Computed values

Q: What does PET-MAD-S 1.6+D3(BJ) (machine-learned potential) give for Ga8 Se7 Te1 [P3m1, #156] (under uniaxial strain of +1.5% in the [112̄0] direction, other dimensions fixed)?
A: The lowest optical phonon at the zone centre (negative if imaginary) is 11.85 cm⁻¹.

Task: estimate the r2SCAN+rVV10 result for Ge4 Sn1 [Imma, #74].
Answer: density of states within about 0.2 eV of the Fermi level 0.027 states/eV per atom

Q: What does r2SCAN+rVV10 give for N4 Nb1 Ta2 V1 [P4mm, #99] (remark: not the ground state; doubtful)?
A: The formation energy is -1.18 eV/atom.

Task: estimate the DFT (PBEsol) result for Cd2 Mg3 S6 Zn1 [P3m1, #156].
Answer: elastic constant C13 44.24 GPa, elastic constant C33 97.36 GPa, elastic constant C44 16.83 GPa, Poisson's ratio (Hill average) 0.359, longitudinal speed of sound in a polycrystal 5.053 km/s and transverse speed of sound in a polycrystal 2.373 km/s

Task: estimate the DFT (PBEsol) result for Ag2TlGaO4 [P-3m1].
Answer: formation energy -0.81 eV/atom

Task: estimate the HSE06 hybrid DFT result for Hf1 O8 Ti1 Zr2 [I4̄2m, #121] (+1% equibiaxial strain in (001)).
Answer: theoretical smallest direct gap 5.304 eV, energy relative to the unstrained cell 3.600 meV/atom and mean in-plane stress, positive in tension 5.202 GPa

Task: estimate the r2SCAN meta-GGA result for InGa3Sb4 [R3m].
Answer: theoretical band gap 0.00 eV
Experiment gives Ga0.75In0.25Sb (alloy, F-43m) a band gap of 0.5 eV (polycrystal, 300 K, electrical and optical).

Task: estimate the rSCAN result for Ba1 K2 S2 [I4/mmm, #139].
Answer: mean electron effective mass 0.58 m_e

Task: estimate the DFT (PBEsol) result for scheelite LuNbO₄ (remark: doubtful: the cell is unstable against strain in DFT).
Answer: elastic constant C11 281.5 GPa, elastic constant C12 133.0 GPa, elastic constant C13 73.08 GPa, elastic constant C33 227.3 GPa and elastic constant C44 33.44 GPa

Q: What does r2SCAN+D3(BJ) give for Li2NaTaS4 [P-42m] (+4.5% biaxial strain in the (001) plane) (remark: without LO-TO splitting)?
A: The highest zone-center phonon frequency is 441 cm-1.

Task: estimate the DFT-LDA result for Ga5PAs4 [I-4m2].
Answer: hole mass (harmonic mean over directions) 0.078 m_e

Task: estimate the r2SCAN meta-GGA result for Ni1 Rh1 Y1 [P6̄m2, #187].
Answer: formation energy -0.55 eV/atom